First-principles data

PBEsol run on Ir3Os5Ta24 (310) (Im-3, #204) finished: γ_surf = 3.30 J/m^2
r2SCAN run on CoCu2Ti (012) (Pmmn, #59) finished: WF = 4.62 eV
r2SCAN run on AlCsSe2 (C2/c, #15) finished: crystallographic density D_x = 3.79 g/cc, decomposition energy (negative if stable) = -109 meV atom⁻¹, atomisation energy per atom = 3.73 eV atom⁻¹
r2SCAN run on MnFe (Pm-3m) finished: crystallographic density D_x = 7.26 g/cc, atomisation energy per atom = 3.81 eV atom⁻¹, density of states at the Fermi level = 0.521 per eV per atom